Relaxed structures from a DFT study of these cases:
- a Si dangling bond (backed by two Si and one Ge) with N in place of the Si near the interface of SiO2 on Si0.75Ge0.25(110) strained to Si
- a Si dangling bond (backed by two Si and one Ge) near the interface of SiO2 on Si0.75Ge0.25(110) strained to Si

They can include metastable forms and reference structures, such as a clean host or a free molecule. Learned potentials proposed many of the starting structures, and made any amorphous part.

A periodic cell (Ge24H5NO73Si127, charge -2), relaxed in r2SCAN:
230
Lattice="10.8886 0 0 0 11.5491 0 -0.1192 0.8476 31.2664" pbc="T T T"
Si 1.486 0.345 0.601
Si 1.5 4.112 0.573
Si 1.452 7.904 0.641
Si 2.913 2.232 0.748
Si 7.724 5.689 0.746
Si 2.864 6.042 0.666
Si 2.713 9.894 0.692
Si 7.711 2.54 0.752
Si 8.033 9.925 0.806
Si 6.608 0.316 0.869
Si 6.681 7.917 0.851
N 6.934 4.121 1.109
Si 10.854 0.334 2.45
Si 9.451 2.251 2.418
Si 9.439 5.971 2.431
Si 0.02 4.12 2.468
Ge 10.852 7.923 2.516
Ge 5.628 4.12 2.587
Si 4.13 6.015 2.628
Si 9.53 9.926 2.592
Si 4.145 2.214 2.7
Si 3.994 9.909 2.665
Si 5.36 0.237 2.801
Ge 5.404 8.011 2.81
Si 1.261 0.311 4.46
Si 8.197 2.195 4.466
Si 1.317 4.17 4.476
Si 2.739 6.02 4.542
Si 8.228 6.042 4.503
Si 1.318 7.904 4.533
Si 6.809 0.301 4.62
Ge 2.684 2.236 4.573
Si 6.891 4.127 4.613
Ge 2.628 9.903 4.589
Ge 8.201 9.905 4.595
Si 6.844 7.939 4.677
Si 0.015 0.258 6.465
Ge 9.509 2.177 6.478
Si 5.488 4.147 6.504
Ge 0.022 4.161 6.49
Si 4.105 6.045 6.47
Si 9.527 6.09 6.456
Si 0.027 7.962 6.501
Si 4.086 9.899 6.532
Si 9.571 9.89 6.547
Si 5.476 0.25 6.557
Ge 4.1 2.212 6.563
Si 5.45 7.976 6.561
Ge 1.371 0.273 8.448
Si 6.801 4.109 8.444
Ge 8.148 6.069 8.41
Si 1.366 8.008 8.446
Si 6.824 0.264 8.477
Si 2.732 2.225 8.515
Si 8.155 2.197 8.461
Si 1.363 4.11 8.472
Ge 2.747 6.055 8.453
Si 6.777 8.028 8.506
Si 2.768 9.882 8.481
Si 8.197 9.904 8.472
Si 4.045 2.203 10.442
Si 9.519 2.193 10.384
Si 0.019 4.087 10.4
Ge 5.447 4.128 10.426
Si 4.114 6.1 10.422
Ge 9.579 6.072 10.394
Si 0.054 8.026 10.415
Si 4.066 9.872 10.442
Si 9.552 9.907 10.395
Si 0.002 11.83 10.419
Ge 5.445 11.819 10.434
Si 5.464 8 10.469
Si 8.167 2.197 12.319
Si 1.352 4.114 12.342
Ge 2.714 6.076 12.348
Si 1.38 11.81 12.342
Si 2.714 2.193 12.379
Si 6.812 4.103 12.392
Ge 8.167 6.064 12.382
Si 1.333 8.026 12.388
Si 6.767 7.998 12.429
Si 2.745 9.897 12.403
Ge 8.192 9.903 12.377
Si 6.804 11.846 12.4
Si 4.09 2.183 14.301
Ge 9.562 2.224 14.256
Si 5.459 4.085 14.317
Si 0.046 4.164 14.292
Ge 4.13 6.078 14.33
Si 9.567 6.074 14.298
Si 0.005 7.995 14.334
Ge 0.058 11.781 14.347
Si 5.447 11.83 14.33
Si 5.456 8.049 14.397
Si 4.053 9.929 14.393
Si 9.515 9.877 14.372
Si 1.488 4.108 16.152
Ge 8.116 6.068 16.199
Si 2.81 2.178 16.265
Ge 8.23 2.203 16.278
Si 6.777 4.105 16.253
Si 2.757 6.044 16.277
Si 8.108 9.92 16.265
Si 6.778 11.832 16.268
Si 1.385 11.858 16.341
Ge 1.336 7.989 16.359
Si 6.722 8.032 16.403
Si 2.746 9.936 16.39
Si 0.22 4.204 18.066
Si 9.552 5.949 18.056
Si 4.147 2.192 18.213
Si 9.697 2.342 18.182
Si 5.482 4.119 18.223
Si 4.062 5.995 18.214
Si 9.438 9.982 18.172
Si 5.472 11.796 18.22
Si 10.694 7.987 18.251
Si -0.007 11.827 18.255
Si 5.316 7.954 18.376
Si 4.014 9.98 18.401
H 3.237 2.194 19.401
O 8.682 2.764 19.426
O 8.65 5.517 19.384
O 1.067 4.354 19.502
O 6.426 4.118 19.595
O 3.163 5.97 19.602
O 8.559 10.123 19.579
O 0.869 11.603 19.641
O 6.441 11.728 19.566
O 6.109 7.669 19.831
O 3.15 10.288 19.802
Si 8.002 4.142 19.946
Si 1.933 5.355 20.436
Si 0.287 7.939 20.524
Si 7.446 10.861 20.476
Si 1.778 10.661 20.592
O 1.042 6.574 21.015
O 1.074 9.272 21.025
H 9.864 7.953 21.204
Si 6.12 8.194 21.349
O 6.688 9.709 21.337
O 8.275 4.155 21.522
O 8.09 11.896 21.546
O 2.487 4.54 21.712
O 4.635 8.244 22.023
O 1.943 11.476 21.978
O 6.967 7.215 22.356
O 3.075 2.121 22.607
O 4.941 3.991 22.607
Si 3.343 3.706 22.763
Si 7.692 0.838 23.03
O 6.598 2.02 23.034
Si 8.719 4.611 22.982
O 9.172 6.171 23.096
Si 2.065 0.996 23.175
O 9.955 3.726 23.505
Si 6.075 3.423 23.628
Si 8.072 7.272 23.558
Si 4.436 8.352 23.625
O 0.693 1.7 23.687
O 8.403 8.863 23.724
O 9.017 1.28 23.817
O 7.005 11.171 23.813
O 7.359 4.383 23.855
O 3.188 9.29 23.993
Si 10.192 2.296 24.23
O 4.108 6.878 24.236
O 2.926 4.058 24.302
O 5.8 8.938 24.292
Si 7.21 9.723 24.45
O 2.679 11.797 24.481
H 0.36 9.225 24.736
O 0.765 10.091 24.813
Si 2.363 10.285 24.97
O 5.336 3.284 25.075
O 7.777 6.854 25.125
Si 3.887 3.805 25.592
O 10.082 2.531 25.839
Si 3.571 6.707 25.761
O 1.961 6.947 25.824
O 7.572 9.939 26.01
O 10.246 7.146 26.14
O 3.976 5.248 26.335
O 9.031 4.87 26.378
Si 8.774 6.467 26.352
H 6.66 0.724 26.529
O 2.821 10.057 26.51
O 3.273 2.677 26.554
O 4.294 7.866 26.611
Si 0.776 7.04 26.921
Si 9.435 3.438 27.019
Si 6.738 10.902 27.03
O 5.268 10.291 27.186
Si 4.016 9.306 27.3
O 8.123 2.81 27.733
O 1.308 1.338 27.754
O 8.169 6.997 27.755
O 0.991 8.335 27.845
O 0.865 5.777 27.896
Si 2.603 2.276 27.959
O 10.464 3.608 28.254
O 7.441 10.865 28.482
O 6.89 4.949 28.616
O 9.823 12.034 28.553
O 2.158 3.644 28.707
O 9.665 9.428 28.716
Si 0.787 4.488 28.848
O 3.623 1.432 28.896
O 3.78 8.962 28.864
Si 0.504 12.144 28.946
O 5.868 2.648 28.99
Si 7.266 3.429 28.968
Si 7.244 6.47 28.977
O 5.861 7.298 29.014
Si 0.351 9.196 29.039
O 1.087 10.638 29.089
Si 8.908 10.808 29.111
Si 4.725 2.022 29.928
Si 4.69 8.041 29.851
O 0.655 1.359 30.362
O 8.029 3.377 30.406
O 0.554 4.9 30.385
O 8.035 6.528 30.398
O 0.507 8.504 30.481
O 3.733 6.959 30.583
O 8.846 10.902 30.71
O 3.996 3.132 30.849
H 3.497 10.747 30.787
O 5.425 0.911 30.861
O 5.431 8.991 30.918

A periodic cell (Ge24H5NO73Si127, charge -1, net moment 1 μB), relaxed in r2SCAN:
230
Lattice="10.8886 0 0 0 11.5491 0 -0.1192 0.8476 31.2664" pbc="T T T"
Si 1.486 0.334 0.596
Si 1.502 4.098 0.568
Si 1.449 7.891 0.639
Si 2.915 2.218 0.744
Si 7.711 2.524 0.746
Si 7.725 5.675 0.742
Si 2.861 6.03 0.661
Si 2.708 9.881 0.693
Si 6.677 7.903 0.845
Si 8.036 9.913 0.801
Si 6.605 0.302 0.865
N 6.939 4.104 1.116
Si 9.451 2.238 2.42
Si 9.44 5.956 2.43
Si 10.855 0.321 2.453
Si 0.023 4.106 2.472
Ge 10.851 7.91 2.519
Ge 5.628 4.106 2.585
Si 4.128 6.001 2.626
Si 9.529 9.915 2.594
Si 4.144 2.201 2.702
Si 3.99 9.895 2.67
Si 5.36 0.223 2.801
Ge 5.403 7.996 2.808
Si 1.263 0.295 4.467
Si 8.192 2.185 4.466
Si 1.318 4.152 4.478
Si 2.737 6.004 4.539
Si 8.225 6.027 4.498
Si 1.318 7.893 4.533
Si 6.808 0.286 4.622
Ge 2.686 2.22 4.578
Si 6.884 4.115 4.61
Ge 2.628 9.889 4.594
Ge 8.201 9.893 4.593
Si 6.844 7.929 4.673
Si 0.011 0.249 6.467
Ge 9.503 2.164 6.474
Ge 0.017 4.145 6.488
Si 5.484 4.136 6.505
Si 4.104 6.037 6.472
Si 9.527 6.078 6.455
Si 0.023 7.952 6.505
Si 4.085 9.891 6.533
Si 9.569 9.88 6.546
Si 5.474 0.242 6.556
Ge 4.099 2.2 6.565
Si 5.449 7.967 6.561
Ge 1.371 0.265 8.447
Si 6.8 4.099 8.445
Ge 8.147 6.06 8.408
Si 1.365 7.995 8.449
Si 6.822 0.255 8.475
Si 2.729 2.217 8.513
Si 8.152 2.186 8.456
Si 1.362 4.103 8.47
Ge 2.746 6.046 8.452
Si 6.776 8.015 8.506
Si 2.764 9.872 8.484
Si 8.194 9.894 8.471
Si 4.046 2.198 10.442
Si 9.517 2.188 10.381
Si 0.015 4.083 10.399
Ge 5.447 4.122 10.425
Si 4.113 6.09 10.414
Ge 9.573 6.065 10.388
Si 0.049 8.019 10.413
Si 4.066 9.863 10.447
Si 9.548 9.9 10.395
Si -0.004 11.822 10.419
Ge 5.442 11.81 10.434
Si 5.463 7.991 10.468
Si 8.165 2.194 12.315
Si 1.349 4.107 12.34
Ge 2.712 6.069 12.341
Si 1.377 11.807 12.341
Si 2.712 2.189 12.378
Si 6.81 4.099 12.39
Ge 8.165 6.057 12.377
Si 1.335 8.021 12.388
Si 6.769 7.995 12.427
Si 2.74 9.897 12.404
Ge 8.193 9.9 12.375
Si 6.806 11.84 12.396
Si 4.088 2.18 14.295
Ge 9.555 2.223 14.251
Si 5.457 4.081 14.316
Si 0.043 4.16 14.291
Ge 4.131 6.075 14.324
Si 9.562 6.07 14.299
Si 0.002 7.988 14.338
Ge 0.051 11.784 14.339
Si 5.448 11.831 14.322
Si 5.455 8.043 14.394
Si 4.058 9.928 14.388
Si 9.515 9.873 14.369
Si 1.487 4.107 16.151
Ge 8.111 6.063 16.196
Si 2.809 2.175 16.257
Ge 8.229 2.201 16.273
Si 6.77 4.1 16.255
Si 2.759 6.042 16.267
Si 8.105 9.916 16.26
Si 6.778 11.832 16.259
Si 1.381 11.856 16.333
Ge 1.335 7.983 16.356
Si 6.718 8.028 16.398
Si 2.742 9.931 16.381
Si 0.218 4.202 18.068
Si 9.547 5.947 18.055
Si 4.144 2.187 18.21
Si 9.693 2.339 18.183
Si 5.477 4.115 18.23
Si 4.06 5.992 18.211
Si 10.689 7.985 18.244
Si 9.432 9.981 18.171
Si 5.475 11.796 18.217
Si -0.012 11.824 18.254
Si 5.314 7.949 18.381
Si 4.019 9.978 18.395
H 3.221 2.182 19.387
O 8.673 2.764 19.417
O 8.64 5.516 19.375
O 1.066 4.347 19.498
O 6.422 4.114 19.596
O 3.144 5.975 19.584
O 8.553 10.116 19.574
O 0.873 11.6 19.63
O 6.448 11.729 19.554
O 6.108 7.665 19.829
O 3.146 10.286 19.783
Si 7.998 4.141 19.949
Si 1.929 5.35 20.436
Si 0.287 7.936 20.523
Si 7.444 10.858 20.476
Si 1.78 10.66 20.587
O 1.033 6.567 21.009
O 1.079 9.268 21.012
H 9.858 7.956 21.189
O 6.678 9.709 21.328
Si 6.117 8.19 21.352
O 8.283 4.155 21.519
O 8.089 11.893 21.541
O 2.495 4.538 21.706
O 4.631 8.238 22.02
O 1.948 11.475 21.969
O 6.97 7.214 22.353
O 3.076 2.118 22.598
O 4.943 3.988 22.605
Si 3.346 3.703 22.763
Si 7.694 0.835 23.028
O 6.602 2.019 23.028
Si 8.722 4.609 22.984
O 9.173 6.17 23.093
Si 2.068 0.993 23.171
O 9.957 3.723 23.504
Si 6.076 3.419 23.627
Si 8.072 7.27 23.56
Si 4.432 8.347 23.624
O 0.696 1.697 23.679
O 8.4 8.862 23.725
O 9.021 1.275 23.811
O 7.005 11.169 23.81
O 7.359 4.38 23.852
O 3.182 9.284 23.989
Si 10.195 2.291 24.226
O 4.107 6.873 24.235
O 2.926 4.05 24.301
O 5.796 8.937 24.287
Si 7.207 9.722 24.451
O 2.682 11.792 24.475
H 0.348 9.231 24.759
O 0.761 10.095 24.808
Si 2.36 10.281 24.967
O 5.336 3.275 25.073
O 7.779 6.85 25.126
Si 3.888 3.799 25.592
O 10.086 2.522 25.836
Si 3.574 6.701 25.761
O 1.964 6.938 25.83
O 7.563 9.937 26.012
O 10.248 7.138 26.146
O 3.98 5.242 26.333
O 9.031 4.861 26.377
Si 8.775 6.458 26.352
H 6.652 0.722 26.536
O 2.817 10.049 26.507
O 3.273 2.674 26.559
O 4.298 7.861 26.611
Si 0.779 7.03 26.926
Si 9.437 3.429 27.015
Si 6.731 10.899 27.034
O 5.261 10.289 27.197
Si 4.012 9.3 27.298
O 8.125 2.8 27.731
O 1.308 1.329 27.759
O 8.17 6.983 27.757
O 0.869 5.77 27.905
O 0.993 8.324 27.853
Si 2.603 2.27 27.961
O 10.463 3.598 28.253
O 7.437 10.858 28.487
O 6.884 4.935 28.624
O 9.821 12.026 28.554
O 2.156 3.632 28.719
O 9.662 9.418 28.716
Si 0.785 4.477 28.849
O 3.62 1.424 28.901
O 3.775 8.95 28.865
Si 0.502 12.134 28.946
O 5.877 2.627 29
Si 7.27 3.416 28.965
Si 7.243 6.457 28.976
O 5.864 7.289 29.021
Si 0.348 9.187 29.041
O 1.084 10.629 29.099
Si 8.906 10.799 29.107
Si 4.687 8.031 29.847
Si 4.727 2.006 29.928
O 0.647 1.347 30.367
O 8.035 3.367 30.407
O 0.546 4.883 30.391
O 8.036 6.512 30.4
O 0.496 8.497 30.488
O 3.736 6.947 30.587
O 8.85 10.89 30.711
H 3.502 10.732 30.797
O 5.417 0.891 30.866
O 4.006 3.118 30.86
O 5.423 8.981 30.922

A periodic cell (Ge24H5NO73Si127), relaxed in r2SCAN:
230
Lattice="10.8886 0 0 0 11.5491 0 -0.1192 0.8476 31.2664" pbc="T T T"
Si 1.499 0.347 0.588
Si 1.516 4.109 0.559
Si 1.463 7.902 0.633
Si 2.929 2.23 0.737
Si 7.723 2.536 0.738
Si 7.737 5.687 0.736
Si 2.875 6.042 0.653
Si 2.719 9.893 0.686
Si 6.688 7.915 0.839
Si 8.051 9.926 0.794
Si 6.618 0.315 0.86
N 6.957 4.115 1.121
Si 9.467 2.251 2.418
Si 9.454 5.969 2.427
Si 10.871 0.335 2.45
Si 0.038 4.121 2.47
Ge 10.865 7.922 2.515
Ge 5.643 4.119 2.58
Si 4.141 6.013 2.621
Si 9.546 9.928 2.59
Si 4.156 2.213 2.699
Si 4.003 9.907 2.666
Si 5.372 0.236 2.797
Ge 5.417 8.009 2.804
Si 1.276 0.308 4.47
Si 8.202 2.199 4.462
Si 1.33 4.162 4.476
Si 2.751 6.015 4.532
Si 8.238 6.039 4.492
Si 1.333 7.907 4.532
Si 6.818 0.296 4.62
Ge 2.7 2.233 4.576
Si 6.894 4.129 4.608
Ge 2.642 9.902 4.59
Ge 8.215 9.907 4.586
Si 6.858 7.944 4.669
Si 0.019 0.26 6.466
Si 5.481 0.252 6.549
Ge 9.507 2.17 6.47
Ge 0.023 4.15 6.483
Si 5.491 4.143 6.502
Si 4.111 6.045 6.473
Si 9.538 6.087 6.455
Si 0.032 7.965 6.505
Si 4.091 9.898 6.528
Si 9.574 9.89 6.541
Ge 4.105 2.206 6.564
Si 5.459 7.978 6.556
Ge 1.376 0.269 8.448
Si 8.156 2.189 8.449
Si 6.805 4.103 8.447
Ge 2.75 6.051 8.449
Ge 8.155 6.065 8.405
Si 6.824 0.26 8.473
Si 2.733 2.221 8.51
Si 1.367 4.108 8.471
Si 1.369 7.995 8.452
Si 6.783 8.013 8.506
Si 2.768 9.875 8.482
Si 8.196 9.899 8.466
Si 4.046 2.201 10.445
Si 9.514 2.189 10.382
Si 0.015 4.088 10.399
Ge 5.451 4.125 10.426
Si 4.11 6.087 10.409
Ge 9.567 6.064 10.387
Si 0.046 8.018 10.411
Si 9.543 9.901 10.398
Si -0.006 11.822 10.417
Ge 5.441 11.813 10.433
Si 5.465 7.99 10.466
Si 4.066 9.864 10.454
Si 8.162 2.194 12.316
Si 1.346 4.103 12.343
Ge 2.708 6.066 12.338
Si 1.371 11.808 12.344
Si 2.71 2.189 12.378
Si 6.808 4.096 12.394
Ge 8.163 6.055 12.378
Si 1.335 8.02 12.392
Si 6.771 7.995 12.431
Si 2.736 9.901 12.406
Ge 8.192 9.9 12.376
Si 6.804 11.835 12.396
Si 4.081 2.174 14.295
Ge 9.545 2.22 14.254
Si 5.451 4.075 14.319
Si 0.037 4.154 14.294
Ge 4.124 6.069 14.326
Si 9.555 6.065 14.306
Si -0.001 7.982 14.345
Ge 0.043 11.784 14.339
Si 5.444 11.828 14.32
Si 5.452 8.036 14.395
Si 4.055 9.922 14.386
Si 9.511 9.867 14.371
Si 1.482 4.102 16.157
Ge 8.102 6.057 16.2
Si 2.804 2.17 16.258
Ge 8.222 2.197 16.276
Si 6.761 4.095 16.263
Si 2.755 6.038 16.267
Si 8.1 9.911 16.261
Si 6.775 11.829 16.258
Si 1.376 11.851 16.333
Ge 1.329 7.975 16.361
Si 6.712 8.021 16.399
Si 2.736 9.925 16.381
Si 0.213 4.199 18.076
Si 9.54 5.945 18.059
Si 4.138 2.182 18.215
Si 9.685 2.335 18.189
Si 5.469 4.111 18.242
Si 4.055 5.989 18.215
Si 10.682 7.983 18.248
Si 9.426 9.978 18.176
Si 5.472 11.795 18.221
Si -0.017 11.82 18.259
Si 5.309 7.944 18.39
Si 4.018 9.976 18.397
H 3.207 2.175 19.385
O 8.662 2.763 19.415
O 8.626 5.514 19.37
O 1.062 4.34 19.501
O 6.451 11.73 19.548
O 6.414 4.11 19.603
O 3.121 5.984 19.573
O 8.547 10.114 19.573
O 0.872 11.596 19.627
O 6.108 7.665 19.83
O 3.14 10.283 19.775
Si 7.991 4.14 19.957
Si 1.923 5.348 20.442
Si 0.284 7.935 20.531
Si 7.442 10.861 20.481
Si 1.78 10.66 20.591
O 1.02 6.561 21.011
O 1.08 9.266 21.009
H 9.848 7.961 21.183
O 6.672 9.711 21.323
Si 6.117 8.191 21.357
O 8.291 4.158 21.521
O 8.091 11.897 21.538
O 2.505 4.54 21.703
O 4.631 8.236 22.02
O 1.953 11.479 21.965
O 6.976 7.217 22.351
O 3.083 2.121 22.592
O 4.951 3.993 22.604
Si 3.355 3.705 22.764
Si 7.701 0.841 23.028
O 6.612 2.027 23.023
Si 8.73 4.615 22.987
O 9.179 6.177 23.089
Si 2.077 0.998 23.17
O 9.965 3.728 23.503
Si 6.084 3.424 23.628
Si 8.079 7.276 23.559
Si 4.434 8.351 23.625
O 0.705 1.702 23.674
O 8.403 8.869 23.72
O 9.031 1.279 23.805
O 7.01 11.175 23.807
O 7.366 4.388 23.852
O 3.184 9.287 23.988
Si 10.204 2.295 24.223
O 4.115 6.877 24.238
O 2.934 4.051 24.301
O 5.8 8.943 24.281
Si 7.211 9.728 24.449
O 2.69 11.795 24.471
H 0.345 9.245 24.779
O 0.765 10.106 24.809
Si 2.364 10.286 24.967
O 5.345 3.279 25.073
O 7.79 6.857 25.126
Si 3.898 3.805 25.592
O 10.096 2.527 25.834
Si 3.585 6.707 25.765
O 1.976 6.945 25.835
O 7.567 9.942 26.01
O 10.261 7.15 26.146
O 3.991 5.247 26.335
Si 8.79 6.467 26.349
O 9.047 4.87 26.374
H 6.662 0.731 26.533
O 2.823 10.054 26.507
O 3.285 2.682 26.564
O 4.309 7.867 26.615
Si 0.79 7.039 26.927
Si 9.45 3.437 27.009
Si 6.737 10.908 27.03
O 5.267 10.301 27.199
Si 4.02 9.308 27.296
O 8.136 2.812 27.728
O 1.319 1.338 27.762
O 8.187 6.99 27.757
O 0.876 5.781 27.911
O 1.004 8.332 27.858
Si 2.613 2.28 27.963
O 10.474 3.603 28.252
O 7.444 10.868 28.485
O 6.889 4.947 28.629
O 9.83 12.036 28.551
O 2.166 3.639 28.728
O 9.67 9.426 28.717
Si 0.792 4.484 28.847
O 3.627 1.435 28.91
O 3.783 8.961 28.866
Si 0.509 12.144 28.944
O 5.892 2.633 29.001
Si 7.281 3.427 28.959
Si 7.258 6.468 28.972
O 5.884 7.308 29.026
Si 0.355 9.197 29.04
O 1.091 10.639 29.108
Si 8.914 10.809 29.1
Si 4.701 8.046 29.843
Si 4.741 2.017 29.927
O 0.65 1.357 30.369
O 8.048 3.38 30.404
O 0.551 4.888 30.393
O 8.051 6.52 30.4
O 0.501 8.509 30.492
O 3.757 6.957 30.59
O 8.861 10.903 30.707
H 3.522 10.744 30.798
O 5.428 0.901 30.869
O 4.03 3.13 30.867
O 5.429 8.997 30.926

A periodic cell (Ge24H5NO73Si127, charge +1, net moment 1 μB), relaxed in r2SCAN:
230
Lattice="10.8886 0 0 0 11.5491 0 -0.1192 0.8476 31.2664" pbc="T T T"
Si 1.518 4.107 0.548
Si 1.503 0.346 0.574
Si 2.881 6.038 0.645
Si 1.466 7.9 0.625
Si 2.937 2.229 0.724
Si 7.723 2.531 0.726
Si 7.74 5.685 0.728
Si 2.724 9.89 0.675
Si 6.691 7.919 0.832
Si 8.056 9.927 0.785
Si 6.618 0.315 0.854
N 6.964 4.114 1.127
Si 10.878 0.33 2.441
Si 9.468 2.25 2.411
Si 9.459 5.969 2.424
Si 0.043 4.114 2.46
Ge 10.87 7.919 2.51
Ge 5.65 4.112 2.576
Si 4.142 6.012 2.618
Si 9.548 9.927 2.583
Si 4.158 2.21 2.691
Si 4.003 9.906 2.657
Si 5.376 0.23 2.795
Ge 5.423 8.002 2.802
Si 1.277 0.309 4.461
Si 8.204 2.191 4.451
Si 1.329 4.162 4.468
Si 2.754 6.011 4.527
Si 8.243 6.032 4.486
Si 1.331 7.907 4.529
Si 6.818 0.294 4.618
Ge 2.705 2.227 4.569
Si 6.897 4.128 4.609
Ge 2.648 9.894 4.586
Ge 8.221 9.901 4.58
Si 6.858 7.945 4.669
Si 5.483 0.246 6.548
Si 0.023 0.251 6.458
Ge 9.505 2.172 6.464
Ge 0.027 4.142 6.475
Si 5.493 4.138 6.499
Si 4.109 6.046 6.473
Si 9.537 6.088 6.454
Si 0.034 7.96 6.503
Si 4.088 9.899 6.528
Si 9.571 9.89 6.54
Ge 4.103 2.206 6.56
Si 5.462 7.971 6.559
Ge 1.37 0.273 8.446
Si 8.159 2.182 8.447
Si 6.803 4.104 8.447
Ge 2.751 6.045 8.448
Ge 8.158 6.058 8.404
Si 6.82 0.261 8.474
Si 2.734 2.215 8.507
Si 1.363 4.111 8.471
Si 1.365 7.997 8.456
Si 6.78 8.015 8.51
Si 2.766 9.87 8.482
Si 8.197 9.894 8.467
Si 4.041 2.204 10.447
Si 9.51 2.19 10.383
Si 0.015 4.083 10.399
Ge 5.452 4.12 10.426
Si 4.105 6.089 10.413
Ge 9.563 6.065 10.393
Si 0.046 8.013 10.415
Si 9.538 9.902 10.403
Si -0.005 11.817 10.421
Ge 5.441 11.808 10.436
Si 5.464 7.986 10.469
Si 4.058 9.868 10.458
Si 8.16 2.191 12.318
Si 1.342 4.106 12.346
Ge 2.708 6.062 12.342
Si 1.366 11.811 12.349
Si 2.708 2.186 12.382
Si 6.802 4.099 12.399
Ge 8.16 6.053 12.381
Si 1.331 8.022 12.399
Si 6.766 7.998 12.437
Si 2.733 9.898 12.414
Ge 8.189 9.898 12.381
Si 6.797 11.839 12.402
Si 4.075 2.176 14.302
Ge 9.537 2.223 14.259
Si 5.447 4.073 14.325
Si 0.033 4.153 14.297
Ge 4.119 6.071 14.334
Si 9.548 6.068 14.312
Ge 0.04 11.784 14.346
Si 5.441 11.826 14.326
Si -0.003 7.981 14.351
Si 5.45 8.034 14.402
Si 4.05 9.923 14.394
Si 9.506 9.871 14.378
Si 1.476 4.104 16.162
Ge 8.097 6.057 16.203
Si 2.8 2.171 16.265
Ge 8.219 2.198 16.281
Si 6.754 4.098 16.27
Si 2.75 6.038 16.272
Si 8.097 9.911 16.267
Si 6.771 11.832 16.264
Si 1.371 11.854 16.339
Ge 1.323 7.978 16.369
Si 6.708 8.023 16.406
Si 2.732 9.925 16.387
Si 0.209 4.201 18.084
Si 9.536 5.947 18.064
Si 4.132 2.183 18.223
Si 9.681 2.337 18.197
Si 4.049 5.992 18.222
Si 9.422 9.979 18.183
Si 5.469 11.796 18.228
Si 5.462 4.112 18.252
Si 10.678 7.983 18.256
Si -0.021 11.82 18.267
Si 5.306 7.945 18.398
Si 4.015 9.976 18.404
H 3.198 2.171 19.389
O 8.651 2.766 19.411
O 8.616 5.516 19.366
O 1.061 4.343 19.503
O 6.453 11.734 19.547
O 6.408 4.114 19.609
O 3.111 5.991 19.572
O 8.541 10.113 19.574
O 0.872 11.596 19.629
O 6.107 7.668 19.832
O 3.135 10.283 19.775
Si 7.986 4.143 19.964
Si 1.92 5.349 20.45
Si 0.281 7.936 20.543
Si 7.439 10.864 20.487
Si 1.779 10.662 20.599
O 1.013 6.56 21.015
O 1.079 9.267 21.012
H 9.841 7.965 21.185
O 6.664 9.715 21.322
Si 6.114 8.192 21.362
O 8.299 4.162 21.521
O 8.093 11.9 21.537
O 2.509 4.541 21.703
O 4.627 8.236 22.019
O 1.958 11.482 21.966
O 6.977 7.219 22.35
O 3.091 2.123 22.59
O 4.955 3.998 22.605
Si 3.36 3.706 22.767
Si 7.705 0.846 23.03
O 6.617 2.032 23.02
Si 8.736 4.62 22.99
O 9.182 6.183 23.088
Si 2.084 1.002 23.173
O 9.973 3.735 23.503
Si 6.088 3.428 23.628
Si 8.08 7.28 23.559
Si 4.433 8.353 23.626
O 0.712 1.707 23.671
O 8.403 8.873 23.719
O 9.037 1.285 23.801
O 7.015 11.18 23.809
O 7.371 4.392 23.852
O 3.18 9.285 23.989
Si 10.211 2.299 24.219
O 4.121 6.878 24.239
O 2.938 4.052 24.303
O 5.799 8.95 24.277
Si 7.211 9.732 24.448
O 2.695 11.797 24.472
H 0.344 9.252 24.765
O 0.763 10.113 24.81
Si 2.363 10.289 24.966
O 5.351 3.282 25.073
O 7.792 6.86 25.126
Si 3.905 3.807 25.593
O 10.104 2.527 25.832
Si 3.591 6.707 25.766
O 1.981 6.945 25.834
O 7.563 9.942 26.012
O 10.265 7.15 26.144
O 3.996 5.248 26.338
Si 8.794 6.467 26.344
O 9.05 4.871 26.371
H 6.662 0.734 26.536
O 2.82 10.054 26.508
O 3.292 2.684 26.567
O 4.313 7.869 26.619
Si 0.794 7.039 26.923
Si 9.455 3.437 27.002
Si 6.734 10.91 27.03
O 5.263 10.307 27.205
Si 4.019 9.311 27.294
O 8.141 2.811 27.722
O 1.324 1.335 27.759
O 8.192 6.987 27.756
O 0.881 5.781 27.911
O 1.006 8.33 27.859
Si 2.616 2.279 27.96
O 10.475 3.601 28.25
O 7.442 10.867 28.487
O 9.832 12.034 28.545
O 6.887 4.945 28.632
O 2.166 3.634 28.734
O 9.669 9.423 28.722
Si 0.794 4.482 28.84
O 3.625 1.433 28.914
Si 7.285 3.425 28.949
O 3.783 8.962 28.867
Si 0.51 12.141 28.936
O 5.901 2.623 28.999
Si 7.261 6.466 28.965
O 5.89 7.31 29.026
Si 0.356 9.194 29.036
O 1.091 10.637 29.116
Si 8.914 10.808 29.093
Si 4.703 8.046 29.835
Si 4.745 2.014 29.92
O 0.648 1.355 30.365
O 8.05 3.379 30.4
O 0.552 4.886 30.39
O 8.051 6.517 30.399
O 0.503 8.504 30.491
O 3.764 6.955 30.588
O 8.864 10.91 30.703
H 3.531 10.744 30.792
O 5.426 0.899 30.872
O 4.043 3.133 30.866
O 5.429 8.993 30.928
